Simulation summary

compound & space group & functional & result \\
\hline
Ag$_3$MgY$_2$ & P$\bar{3}$m1 & r2SCAN & imaginary part of the interband dielectric function at 3 eV 7.6; imaginary part of the interband dielectric function at 5 eV 5.4 \\
RbFr$_3$F$_4$ & Cmmm & r2SCAN & average Bader volume per Fr atom 39.6 Å^3; average Bader volume per Rb atom 28.1 Å^3; average Bader volume per F atom 18.4 Å^3 \\